| crystal | space group | case | functional | remark | result |
|---|---|---|---|---|---|
| (111) face of TiN with a full O adlayer, one-third H-capped, occupying the positions of the missing next N layer | - | O atom (in HO2; bonded to H and O, and to Ti of the surface) of reacted O2 (turned into HO2 (with H from the slab, on Ti)), at a coverage of 1.08/nm² | r²SCAN on r²SCAN+rVV10 geometries | an idealized termination; other products may be lower | initial-state Bader charge of O (no core hole) -0.67 e; atoms-in-molecules (AIM) charge on O with the core vacancy present and its charge counted -0.60 e; Bader electron gain ΔN of the adsorbate in response to core ionization (overestimates the transferred charge) 0.86 |
| gaseous Mo(PF3)⁻ | - | quartet, anion of: (trifluorophosphine)molybdenum | PBE0-D3(BJ)//ωB97X-D3(BJ) | a ground state's spin is unsure | sextet energy relative to the quartet (without ZPE) -0.17 eV |
| bare zinc-blende ZnS(110) | - | recoil ejection of S from the surface, S bonded to 3 Zn atoms of the slab and 0.01 Å lower than the highest atom, initial velocity along the outward normal, 1.22 nm² supercell, T = 0 K | r2SCAN | not checked against measurements | unrelaxed removal energy of neutral S (all atoms fixed) 6.72 eV |
| formation of IrH2(NH2)(CO)3 from IrH(CO)3 and NH3 by gas-phase oxidative addition | - | - | ωB97X-D3(BJ) | - | ΔS_r(T = 298 K, P = 1 bar) -142.8 J/(mol K); zero-point energy correction to the reaction enthalpy 5.6 kJ/mol |
| cubic nickel (Ni) | Fm-3m | N interstitial, lowest-energy structure on the migration pathway | RPBE | this method missed its lab check | principal value of the isotropic elastic dipole tensor, P (positive = expansive) 8.9 eV |
| V_O in an W(110)/a-SiO2/W(110) stack with 1.8 extra O atoms per nm² | - | distance to the outermost electrode plane 6.0 Å, interface 2, in am-SiO2, coordination 2 Si, sheet density 8.8×10¹³ cm⁻² | HSE06 | one site in one model | charge state of the defect when the electrode sets the Fermi level 0.00 e; ΔN_Bader of the electrode due to the defect (positive for electrons gained) 0.05; shortest distance across the vacancy, Si-Si 2.44 angstrom |
| polar Pca2₁ ZrO2 with cation-site fractions of 6.25% Y and 6.25% Ta | - | (001) film, +2% biaxial strain, one Zr28Y2Ta2O64 SQS | r2SCAN | not checked against measurements | average low-frequency dielectric constant at constant strain 30.0; static dielectric constant perpendicular to the film plane at constant strain 32.1; direction-averaged optical permittivity 4.99; ε_11^S (static, a = long axis) 22.7; strain-clamped static dielectric constant ε_bb 35.2; static k value along the polar c axis at fixed strain 32.1 |
| alpha-quartz SiO2 | P3221 | C on Si's site next to a vacancy of Si, charge -3, spin 1/2, about C1 symmetry, nucleus: O with 2 Si at 1.60 to 1.62 Å, part of the defect, 3.67 Å from the atom with the most spin | r²SCAN on HSE06 geometries | HSE06, which gave the structure, may spread the hole too far | eQV_zz/h at the ¹⁷O nucleus -5.51 MHz; Voronoi spin population of the atom 0.000 electrons |
| polar orthorhombic (Pca21) Hf0.5Zr0.5O2 with Sc on 6.25% of the cation sites and compensating vacancies on 1.56% of the O sites | - | (111) film at +2% biaxial strain, one quasi-random Hf15Zr15Sc2O63 cell, single domain, axis 1 the long one and 3 along the polarization as counted from fluorite | r²SCAN+rVV10 | not checked against measurements | piezoelectric coefficient e33 -1.22 C/m2; piezoelectric coefficient e31 -2.20 C/m2; piezoelectric coefficient e32 -1.76 C/m2; piezoelectric coefficient e15 -0.32 C/m2; piezoelectric coefficient e24 0.72 C/m2 |
| bare Si(001)-2×1 surface | - | reaction SiH3CH3(g) → SiH2CH3* + H* (dissociative adsorption; SiH2CH3 goes to the Ge atom and H to the Si atom) at neighbouring atoms of two dimers in one row (bare Si and bare Ge), lateral cell area of 2.36 nm² | HSE06-D3(BJ)//r²SCAN+rVV10 | not checked against measurements; a state with two lone dangling bonds may have a lower, spin-polarized form | reaction energy with the separated reactants as the zero of energy, to the product -1.98 eV |
| H-transfer step from adsorbed CH3C(CH3)NH to the Mo(110) surface, CH3C(CH3)NH* → CH3C(CH3)N* + H* | - | - | harmonic transition-state theory on r²SCAN+rVV10//rev-vdW-DF2 | the same calculation in rev-vdW-DF2 missed its lab check on barriers | base-10 logarithm of the forward reaction rate constant in s⁻¹ at 200 °C 8.3; base-10 logarithm of the forward reaction rate constant in s⁻¹ at 300 °C 9.3; base-10 logarithm of the forward reaction rate constant in s⁻¹ at 400 °C 10.0; log₁₀(k_−1/s⁻¹), reverse step, per site with θ = 1 for each reacting adsorbate, T = 300 °C -1.9; log10 of the reaction probability per incident gas molecule at 300 °C 0.0 |
| breakdown of CCHCHCC already adsorbed on rhodium (211) into CCHCHC* and adsorbed C | - | - | RPBE//rev-vdW-DF2 | - | activation energy from the adsorbed reactant 1.40 eV |